DFT results

trigonal As₂GaIn₂Sb [P3̄m1, No. 164] by v2-sregTM → DOS near E_F (about ±0.2 eV) 0.446 states/eV per atom